At the HSE level, Br2 Cd1 Cl2 Rb2 in No. 139 shows an average volume per atom of 34 Å³/atom.

At the HSE level, Cd_Pb[0] in Cd1 Cl2 O1 Pb1 in No. 14 (cell size N_atoms = 40) shows a theoretical largest energy gap near the Fermi level of 3.973 eV and a theoretical energy of the lowest unoccupied state relative to the highest occupied state of 3.973 eV.

According to GGA-PBEsol, Fe2 Pd8 Sb1(100) surface in No. 12 (13.3 Å slab) has a net spin moment of 0.7 μ_B/atom.

At the HSE level, TiVO4 in Pca21 (remark: doubtful: the cell's symmetry or starting geometry may have kept it from a lower structure) shows an E_f of -2.9 eV atom⁻¹.

At the HSE12s level, Al1 C2 Sn1 Ti4(11-20) surface in No. 187 (7.7 Å slab) shows a theoretical band gap of 0.0 eV.

At the GGA-PBEsol level, Nb2 Si6 Ti1(001) surface in No. 21 (13.1 Å slab) shows a surface formation energy of 2.5 J/m².

At the GGA-PBEsol level, Va_Mn[0] in C1 Ga2 Mn2 Y1 in No. 123 (24-atom supercell, referenced to the pure elements) (remark: doubtful) shows an energy of formation of 2.2 eV.

According to r²SCAN, P substituting for O (site 2 of 3) in Sr2Hf3O8 in C2/m (1 in 16) has a total spin magnetic moment of the cell of 1 μB and a highest spin moment of any atom of 0.533 μB.

According to GGA-PBEsol, Va_Ga[0] (site 1 of 2) in Ga2 In5 P1 Sb6 in No. 8 (cell size N_atoms = 42) (remark: doubtful: the moment doesn't fit the electron count, so bands are partly filled on this k-mesh) has a total spin magnetic moment of the cell of 0.733 μB and a highest spin moment of any atom of 0.084 μB.

At the vdW-DF2 level, Cd substituting for Pd (13-fold site) in Pd8SnAs2 in P-1 (1 in 24) (remark: doubtful: it includes the strain energy of another functional's geometry) shows an energy of substitution of -0.3 eV.

According to OFR2, Va_Pd[0] in Pd1 Sr1 Te1 in No. 194 (24-atom supercell, referenced to the pure elements) (remark: doubtful: it includes the strain energy of another functional's geometry) has an energy of formation of 0.1 eV.

At the HSE level, Zr_Ti (site 2 of 2) in C2 Ga1 Se1 Ti4 in No. 187 (1/16 substitution) shows an energy of substitution of 0.0 eV.